| crystal | space group | theory | result |
|---|---|---|---|
| La<sub>4</sub>SnPS<sub>2</sub> | P2/m, #10 | r2SCAN+rVV10 | maximum ρλ over the transport axes 30.4 ×10⁻¹⁶ Ω m² |
| Nb<sub>6</sub>NiGa<sub>2</sub> | P-62m, #189 | r2SCAN | Nb 4d projected DOS at the Fermi level (states/eV per Nb atom) 0.78; Ni 3d projected DOS at the Fermi level (states/eV per Ni atom) 0.66; Ga 4s projected DOS at the Fermi level (states/eV per Ga atom) 0.008; Ga 4p projected DOS at the Fermi level (states/eV per Ga atom) 0.19 |